Crystal  Space group  Theory  Result
tetragonal Bi2YbO4Br  P4/mmm, no. 123  PBEsol  Hubbard-I f-to-conduction-band excitation energy 7.6 eV
rhombohedral Ni2KO4  R-3m, no. 166  r²SCAN+rVV10  density ρ 4.25 g/cm3; formation energy with respect to competing phases 5 meV atom⁻¹; atomisation energy per atom 4.45 eV/atom; electronic density of states at the Fermi level N(E_F) 0.18 per eV per atom